Simulation summary

Task: estimate the HSE06@PBE result for a two-dimensional crystal of ordered W0.5Mo0.5Se2.
Answer: calculated band gap 2.1 eV